Simulation summary

hybrid DFT (HSE06) predicts that Cu_i in ordered Mg0.5Zn0.5O (space group Pmc2_1) (chemically ordered alloy) (remark: a lower state may be missing; this method missed its lab check) has an upper limit of the stable charge-state range of 2 e and a lowest stable charge state of 0.00 e. DFT (r2SCAN) predicts that S at a vacancy trap on the Al sublattice of Al3Ru2 (space group I4/mmm) (lowest-energy Al site) (remark: not checked against measurements) has a common logarithm of the vacancy content per matrix atom that puts half of the S in S–vacancy complexes at 100 °C of -64.3, a common logarithm of the vacancy content per matrix atom that puts half of the S in S–vacancy complexes at 400 °C of -36.0 and a common logarithm of the vacancy content per matrix atom that puts half of the S in S–vacancy complexes at 800 °C of -22.8. LAK on r2SCAN geometries predicts that an O atom (bonded to 3 Ga at 1.80 to 1.93 Å) in amorphous In-Ga-O with In:Ga = 1:5 (quenched, defect-free, sample ID 7) (remark: such values missed their lab check; a learned potential made the glass) has a nuclear quadrupole coupling constant C_Q of ¹⁷O of 5.19 MHz. DFT-PBEsol predicts that the band of the antisymmetric deformation of SiH3 bonded to Si (2 modes per cell) at the reacting site after the step Si2H6(g) → Si2H5* + H* (at the two atoms of one dimer (bare Si and bare Si)) on adsorbate-free Si0.5Ge0.5(001)-2×1 (cell covering 2.5 square nanometres) (remark: the product may have lower forms) has an ω_harm (intensity-weighted mean) of 875 cm-1. PBEsol ΔSCF on r2SCAN+rVV10 geometries gives a C atom (in a molecule with no bond to the surface; bonded to H and 2 C; one of 5 alike) of intact adsorbed SiPh(OMe)3 on amorphous SiO2 with 4.1 OH per nm² (coverage 0.69 per nm²) (remark: not checked against measurements; one small patch, and a learned potential made the glass; the surface is metastable, as it has a lower form) a core-level C 1s binding-energy shift (relative to C bonded to H and 2 C in gaseous SiPh(OMe)3, a mean over 5 such atoms) of -0.58 eV. optB88-vdW//rev-vdW-DF2 gives the reaction Si3H8* + F* → SiH3SiH2SiH2* + HF* on Si-terminated IrSi(011) (axes b < a < c) precovered with 5.1 F per nm² (1.57 nm² of surface per periodic cell) (remark: not checked against measurements; an adsorbed state may be short-lived; it may split as it lands; the surface itself rearranges; the layer rearranges into a higher form than its reference, and a lower one may exist) a reaction energy relative to isolated adsorbed species, without coadsorbate interactions of -0.63 eV. DFT (LDA) predicts that polar orthorhombic (Pca21) Hf0.5Zr0.5O2 with Er on 6.25% of the cation sites and compensating vacancies on 1.56% of the O sites (clamped to the polar phase's (111) plane at -2% biaxial strain, in its own lowest orientation, one quasi-random Hf15Zr15Er2O63 cell) (remark: not checked against measurements) has a minimum pseudocubic lattice parameter of 4.987 Å, a length of the middle pseudocubic axis of 5.014 Å and a long-axis lattice parameter of the pseudocubic cell of 5.156 Å. LC-ωPBE-D3(BJ)/SMD//B3LYP-D4 gives the aqueous reaction in which ClO⁻ oxidizes the silicon–silicon bond of SiHF-Si on an edge of the hydrogen-capped ten-silicon cage representing the silicon (100) face (stepwise oxidative pathway, 1 M etchant, 3 added explicit waters) (remark: this method missed its lab check) a ΔG of the reactant complex vs. separated reactants (25 °C) of 31.6 kJ mol⁻¹, a ΔG_TS1 relative to the sum of the isolated reactants (Si–O bond making, T = 25 °C) of 41.8 kJ mol⁻¹, a ΔG(INT) vs. separated reactants (adduct, 25 °C) of -1.9 kJ mol⁻¹, a Gibbs energy of the second transition state relative to the separated reactants (Si-O forms, Si-Si breaks and O-Cl breaks, 25 °C) of 46.5 kJ/mol and a product-complex free energy at 25 °C, referenced to the free reactants of -450.3 kJ mol⁻¹. harmonic transition-state theory on RPBE//rev-vdW-DF2 gives the elementary step *CH3C(CH2)NCHCH → *CH2C(CH2)NCHCH + *H on the Ni/Si-terminated (010) facet of NiSi in the cell setting with b < a < c a log10 kf(200 °C) in s⁻¹ of 3.6, a log10 kf(300 °C) in s⁻¹ of 5.1, a log10 kf(400 °C) in s⁻¹ of 6.2 and a log10 kb (s⁻¹ per site, unit coverages) at 300 °C of 5.8. r2SCAN-D4//ωB97X-D3(BJ) predicts that the gas-phase oxidative addition Rh(EtCp) + H2O → RhH(EtCp)(OH) (remark: the same calculation in ωB97M-V missed its lab check on transition metals' reaction enthalpies) has an enthalpy of reaction at 298 K of -165.0 kJ mol⁻¹. LAK on r2SCAN geometries predicts that an In atom (bonded to 5 O; 2.00 Å from the defect) at an O vacancy (charge +2; the missing O was bonded to 1 In and 2 Zn; nearest metals Zn at 2.0 Å, In at 2.0 Å, Zn at 2.1 Å, Ga at 3.5 Å and In at 3.7 Å) in a-InGaZnO (In:Ga:Zn = 1:2:1) (remark: such values missed their lab check, which had only other elements; a learned potential made the glass; includes a lasting rearrangement of the glass; the sign means little, as η is near 1) has a C_Q(¹¹⁵In) of -306 MHz. PBE0-D3(BJ)//ωB97X-D3(BJ) gives the reaction of Mo(OH)3Cl2 with H2O to form Mo(OH)4Cl and HCl in the gas phase (remark: the same calculation in ωB97M-V missed its lab check on activation energies; the saddle lies below the separated products) an activation enthalpy ΔH‡ at 298 K for the doublet pathway from isolated reactants of 11.9 kJ mol⁻¹.